{"compound": "YTaN2O", "space_group": "Pmc21", "system": "at 20 GPa", "method": "r²SCAN", "volume [A^3/atom]": 11.5}
{"compound": "Hf2Sn3S6Se4", "space_group": "P3m1", "system": "P = 3 GPa", "method": "SCAN+rVV10", "volume [A^3/atom]": 22.2}
{"compound": "LaMnNP", "space_group": "P4/nmm", "system": "(001) biaxial strain, ε = +1.5%", "method": "r²SCAN", "remark": "doubtful", "volume [A^3/atom]": 15.3}
{"compound": "CsRhS2", "space_group": "R3m", "method": "r²SCAN", "volume [A^3/atom]": 22.5}
{"compound": "Cu2InSn", "space_group": "Cmmm", "method": "r²SCAN", "volume [A^3/atom]": 17.7}
{"compound": "P2Te3", "space_group": "C2/m", "method": "rev-vdW-DF2", "remark": "doubtful: it relaxed to a cell whose proportions differ from the given one's by over 8%", "volume [A^3/atom]": 26.1}
{"compound": "CdZnS2", "space_group": "P3m1", "method": "GGA-PBEsol", "volume [A^3/atom]": 22.0}
{"compound": "Cs4RbKBi2", "space_group": "P-6", "method": "MACE-MPA-0 (machine-learned potential)", "volume [A^3/atom]": 56.6}
{"compound": "CaSbAsO6", "space_group": "P312", "method": "SevenNet-0 (machine-learned potential)", "volume [A^3/atom]": 13.0}
{"compound": "Ba3CaHf2S8", "space_group": "P-3m1", "method": "SevenNet-l3i5 (machine-learned potential)", "volume [A^3/atom]": 30.2}
{"compound": "NbMo3Se6Te2", "space_group": "P3m1", "system": "+1.6% biaxial strain in the (0001) plane", "method": "rev-vdW-DF2", "volume [A^3/atom]": 22.5}
{"compound": "Bi3GaS3Te3", "space_group": "Pm", "system": "(001) biaxial strain, ε = -1.2%", "method": "rev-vdW-DF2", "volume [A^3/atom]": 29.3}
{"compound": "RbLiGeF6", "space_group": "P312", "method": "PET-MAD-S 1.6 (machine-learned potential)", "volume [A^3/atom]": 15.4}
{"compound": "K2Al2O2TeS", "space_group": "Pmm2", "method": "GGA-PBEsol", "volume [A^3/atom]": 22.0}
{"compound": "RuCo3Ni4Ge4", "space_group": "P3m1", "method": "PET-OMat-S (machine-learned potential)", "volume [A^3/atom]": 12.1}
{"compound": "neptunium monoselenide", "space_group": "Fm-3m", "method": "DFT-LDA", "volume [A^3/atom]": 22.2}